Computed values

Ru(0001) on MoN-ended MoN(11−20) (δ-MoN structure)
functional: r²SCAN+rVV10
work of separation W_sep: 4.41 J m⁻²
metal–substrate work of adhesion Wa (not exceeding 2σ_metal): 4.41 J m⁻²
wetting angle: 68.9 °
interfacial distance: 1.89 Å

Fm-3m Pt(110) on top of C2/m ZnV2O6(001)
functional: r²SCAN+rVV10
remark: this method failed a lab check: work of separation
work of separation W_sep: 1.30 J m⁻²

I4/mmm In(101) on F-43m ScNiSb(110)
functional: r²SCAN+rVV10 with HSE06 band edges
remark: this method failed a lab check: a barrier's change between two metals on one substrate
n-SBH: 0.215 eV
p-SBH: 0.146 eV

Im-3m K(110) contact to Fm-3m K2Pt(111), coincidence cell 2
functional: r²SCAN+rVV10 with HSE06 band edges
remark: this method failed a lab check: a barrier's change between two metals on one substrate
n-SBH: 0.148 eV
p-SBH: 1.68 eV